Calculated properties

Q: What does rev-vdW-DF2 give for AlH3(N(CH3)3) adsorbed on Al-terminated Al3Ta(110) precovered with 8.6 CH3O per nm² (slab area 1.4 × 10⁻¹⁴ cm² per cell) (remark: an adsorbed state may be short-lived; it may split as it lands; the layer has a lower arrangement that the search missed)?
A: The aluminum–nitrogen bond length in the adsorbate is 2.06 Å, the carbon–nitrogen bond length in the adsorbate is 1.48 Å and the aluminum–hydrogen bond length in the adsorbate is 1.61 Å.

Q: What does PBEsol on HSE06 geometries give for Ir on the Zr site in monoclinic ZrO2 (space group P21/c, no. 14) (charge +1, spin 1, about C1 symmetry, nucleus: O with 1 Ir at 1.98 Å and 3 Zr at 2.22 to 2.39 Å, 1.98 Å from the atom with the most spin) (remark: the ground state is unsure)?
A: The ¹⁷O hyperfine coupling (Axx + Ayy + Azz)/3 is -3.77 MHz, the anisotropic ¹⁷O hyperfine coupling constant b (A∥ = a + 2b) is 6.20 MHz, the ¹⁷O quadrupole coupling constant is -3.56 MHz and the Voronoi spin population of the atom is 0.155 electrons.

Task: estimate the r²SCAN result for Pb on the In site in c-In2O3 (+1 charge state, on the C2 indium site).
Answer: on-site force constant of Pb along the softest direction 17.4 eV/Å², Pb self-force constant in the principal direction of intermediate stiffness 21.7 eV/Å² and on-site spring constant k_max of lead in the direction of greatest stiffness 25.1 eV/Å²

Q: What does ωB97M-V//ωB97X-D3(BJ) give for the gas-phase dissociative ionization e⁻ + MnCp(CO)2(NCMe) → MnCp(CO)2 + MeCN⁺ + 2 e⁻ (NCMe: acetonitrile) (remark: not checked against measurements; the double hybrid and the other functionals disagree; a ground state's spin is unsure)?
A: The thermochemical onset at 0 K is 12.91 eV.

Task: estimate the r²SCAN result for Al on the Zn site in ZnSe (in the q = +1 charge state) (remark: such values missed their lab check, which had only other elements).
Answer: Se 3d core-electron binding energy shift ΔCEBE referenced to defect-free bulk (initial-state model, mean of 4 atoms at a distance of 2.4 Å from the defect centre) 0.65 eV and Zn 2p core-electron binding energy shift ΔCEBE referenced to defect-free bulk (initial-state model, mean of 11 atoms at a distance of 4.0 Å from the defect centre) 0.39 eV

Task: estimate the r²SCAN result for C on the Al site in AlN (total magnetic moment 1 μB for q = -2 and 0 μB for q = -3, metastable configuration at q = -2) (remark: one charge is never the lowest (negative U); such barriers missed their lab check, and real ones can be far lower).
Answer: classical electron-capture energy barrier from the crossing of the configuration-coordinate curves, initial charge -2 0.01 eV and Marcus-theory energy barrier to electron capture, initial charge -2 0.01 eV

Task: estimate the TASK on r2SCAN+rVV10 geometries result for a wurtzite Al0.67Sc0.33N(0001) thin-film capacitor with its top and bottom Mo(110) electrodes shorted together (8 cation planes thick, ordered alloy with zigzag chains of the rarer cation, bcc Mo strained to fit the film, abrupt single-domain model, with Al in place of the metal of the electrode's first plane at its top interface, polarized toward the top interface) (remark: the same calculation in HSE06 missed its lab check; an electrode reconstructed).
Answer: electron SBH at the interface on the tail side of the polarization vector 1.38 eV, n-type SBH (polarization into the interface) 1.77 eV, hole barrier height for polarization directed away from the interface 2.61 eV and hole barrier Φh at the interface with positive bound polarization charge 2.22 eV

Task: estimate the HSE06 result for interstitial O near the Si(111)/SiO2 interface (0.5 Å into the Si from interface 2, bonded to 2 Si at charge 0, bonded to 2 Si at charge -2) (remark: one site in one model; its depth differs with its charge).
Answer: net spin moment, q = -2 0.00 μ_B, shortest interatomic distance from the O atom to a bonded neighbour, Si, charge state -2 1.656 Å and IAO charge on the oxygen atom (q = -2) -0.94 e